First-principles data

| compound | system | functional | remark | quadrupole coupling C_Q of ¹⁷O [MHz] |
|---|---|---|---|---|
| a-InGaZnO₄ obtained at a quenching rate of 3 K ps⁻¹ | O atom (bonded to 2 In, 1 Ga and 1 Zn; 2.89 Å from the defect) at interstitial H (charge -1; as H on metal; nearest metals Zn at 1.5 Å, Ga at 2.5 Å, Ga at 2.7 Å, In at 2.9 Å and Ga at 3.0 Å) | LAK on r2SCAN geometries | such values missed their lab check; a learned potential made the glass; usually not the lowest form at this charge; includes a lasting rearrangement of the glass | 2.61 |